Computed values

- chalcopyrite GaAlAs₂: HSEsol theoretical smallest direct band-gap energy E_g,dir 1.97 eV, theoretical energy gap including spin-orbit interaction 1.85 eV, density 4.57 g/cm^3, decomposition energy (negative if stable) 4 meV/atom
- BSF (P6₃mc): HSE06+D3 theoretical smallest direct band-gap energy E_g,dir 5.99 eV, density 2.53 g/cm^3, decomposition energy (negative if stable) -5 meV/atom
- BeGa₂GeN₄ (Pc): HSE06 hybrid DFT theoretical smallest direct band-gap energy E_g,dir 4.08 eV
- CdInPS (R3m): HSE06 hybrid DFT theoretical smallest direct band-gap energy E_g,dir 1.53 eV
- V2Mo3O14 (C2): HSE06 hybrid DFT theoretical smallest direct band-gap energy E_g,dir 3.84 eV
- LiAl4O5(OH)3 (Pm): HSE06 hybrid DFT theoretical smallest direct band-gap energy E_g,dir 7.40 eV
- TiWO₅ (Cm): HSE06 hybrid DFT theoretical smallest direct band-gap energy E_g,dir 3.27 eV
- GdCuO2 (I41/amd): HSE06 hybrid DFT theoretical smallest direct band-gap energy E_g,dir 3.08 eV, theoretical energy gap including spin-orbit interaction 3.06 eV
- Ga2SbP (I-42d): HSE06 hybrid DFT theoretical smallest direct band-gap energy E_g,dir 1.58 eV, density 5.01 g/cm^3, decomposition energy (negative if stable) 39 meV/atom
- YBi7Ti6O24 (P1): HSE06 hybrid DFT theoretical smallest direct band-gap energy E_g,dir 3.94 eV
- GeTe₄ (I4̄2d): HSE06 hybrid DFT theoretical smallest direct band-gap energy E_g,dir 1.19 eV
- CaMg₅Bi₄ (P3̄m1): HSE06 hybrid DFT theoretical smallest direct band-gap energy E_g,dir 0.71 eV